Calculated properties

| crystal | space group | case | method | remark | result | measured |
|---|---|---|---|---|---|---|
| triclinic C14N2H6SeS | P1, No. 1 | at 4.5 GPa | rVV10 | - | lowest Γ-point phonon frequency excluding acoustic modes (imaginary reported as negative) 64.25 1/cm | - |
| tetragonal MgPt3 | I4/mmm, No. 139 | - | EAM (force field) | - | lowest Γ-point phonon frequency excluding acoustic modes (imaginary reported as negative) 100.4 1/cm | - |
| trigonal As2Bi4Te3 | P-3m1, No. 164 | - | SevenNet-l3i5+D3(BJ) (machine-learned potential) | - | lowest Γ-point phonon frequency excluding acoustic modes (imaginary reported as negative) 17.42 1/cm | - |
| CoNi4Al5 | P3m1 | - | EAM (force field) | doubtful: it relaxed to a cell whose proportions differ from the given one's by over 8% | lowest Γ-point phonon frequency excluding acoustic modes (imaginary reported as negative) 31.33 1/cm | - |
| Ge2ZrTiO6 | Pm | - | MACE-MPA-0 (machine-learned potential) | - | lowest Γ-point phonon frequency excluding acoustic modes (imaginary reported as negative) 88.14 1/cm | - |
| orthorhombic BrH3Si | Cmc2_1, No. 36 | - | PBEsol+D3(BJ) | - | lowest Γ-point phonon frequency excluding acoustic modes (imaginary reported as negative) 46.49 1/cm | - |
| triclinic CaO5Ti2 | P-1, No. 2 | - | SevenNet-0 (machine-learned potential) | - | lowest Γ-point phonon frequency excluding acoustic modes (imaginary reported as negative) -93.28 1/cm | - |
| trigonal MnNi2 | P-3m1, No. 164 | - | MACE-MPA-0 (machine-learned potential) | not the ground state | lowest Γ-point phonon frequency excluding acoustic modes (imaginary reported as negative) 90.82 1/cm | - |
| C7H4Cl2O | P21 | at 4 GPa | rVV10 | - | lowest Γ-point phonon frequency excluding acoustic modes (imaginary reported as negative) 28.33 1/cm | - |
| orthorhombic O6PSbZn2 | Cmcm, No. 63 | - | PET-OMat-S (machine-learned potential) | - | lowest Γ-point phonon frequency excluding acoustic modes (imaginary reported as negative) -45.20 1/cm | - |
| Zn2HgS2Te | I-4m2 | - | Stillinger-Weber (force field) | - | lowest Γ-point phonon frequency excluding acoustic modes (imaginary reported as negative) 74.57 1/cm | - |
| cubic AlLaSe3 | Pm-3m, No. 221 | - | SevenNet-l3i5 (machine-learned potential) | - | lowest Γ-point phonon frequency excluding acoustic modes (imaginary reported as negative) -86.01 1/cm | - |
| tetragonal MnPt2Zr | P4/mmm, No. 123 | - | GGA-PBEsol | - | lowest Γ-point phonon frequency excluding acoustic modes (imaginary reported as negative) 97.25 1/cm | - |
| tetragonal AuNb | P4/mmm, No. 123 | - | GGA-PBEsol | - | lowest Γ-point phonon frequency excluding acoustic modes (imaginary reported as negative) 133.1 1/cm | - |
| Se2Ti | - | 2D sheet | r²SCAN | - | lowest Γ-point phonon frequency excluding acoustic modes (imaginary reported as negative) 136.9 1/cm | - |
| orthorhombic Cu2PtTa | Pmmn, No. 59 | - | SevenNet-l3i5 (machine-learned potential) | - | lowest Γ-point phonon frequency excluding acoustic modes (imaginary reported as negative) 65.09 1/cm | - |
| rhombohedral AsCdInTe | R3m, No. 160 | - | GGA-PBEsol | - | lowest Γ-point phonon frequency excluding acoustic modes (imaginary reported as negative) 33.43 1/cm | - |
| cubic AlCo7 | Fm-3m, No. 225 | - | MEAM (force field) | - | lowest Γ-point phonon frequency excluding acoustic modes (imaginary reported as negative) -44.87 1/cm | - |
| monoclinic BrInSe | P2_1/m, No. 11 | - | rev-vdW-DF2 | - | lowest Γ-point phonon frequency excluding acoustic modes (imaginary reported as negative) 35.33 1/cm | - |
| Ga3B3As4P2 | P3m1 | - | SevenNet-l3i5 (machine-learned potential) | - | lowest Γ-point phonon frequency excluding acoustic modes (imaginary reported as negative) 41.76 1/cm | - |
| tetragonal Be2SSe4Zn3 | I-4m2, No. 119 | - | GGA-PBEsol | - | lowest Γ-point phonon frequency excluding acoustic modes (imaginary reported as negative) 55.23 1/cm | - |
| 21H-SiC | P3m1 | +3% biaxial strain in the (0001) plane, other dimensions held | GGA-PBEsol | - | lowest Γ-point phonon frequency excluding acoustic modes (imaginary reported as negative) 43.83 1/cm; average ε_∞ 7.349; directionally averaged long-wavelength refractive index 2.711; optical anisotropy Δn (n_e − n_o) -0.006 | unstrained SiC (hexagonal (synthetic moissanite), P63mc): size of the birefringence 0.043 (single crystal, at 589 nm); unstrained SiC (phase not stated): electronic permittivity 6.7 (approximate), refractive index 2.654 |
| Co4AgAl5 | P4/mmm | - | GGA-PBEsol | - | lowest Γ-point phonon frequency excluding acoustic modes (imaginary reported as negative) 66.52 1/cm | - |
| tetragonal PRe3 | I-4, No. 82 | - | SevenNet-l3i5 (machine-learned potential) | - | lowest Γ-point phonon frequency excluding acoustic modes (imaginary reported as negative) 16.04 1/cm | - |